Computed values

| compound | theory | remark | activation energy relative to the separately adsorbed reactants [eV] |
|---|---|---|---|
| *CH2C(O)O + *O → *CHC(O)O + *OH on Ru(10-15) | optB88-vdW//rev-vdW-DF2 | the same calculation in rev-vdW-DF2 missed its lab check | 1.65 |
| *H2O + *Br → *HBr + *OH on Mo(321) | RPBE//rev-vdW-DF2 | - | 1.20 |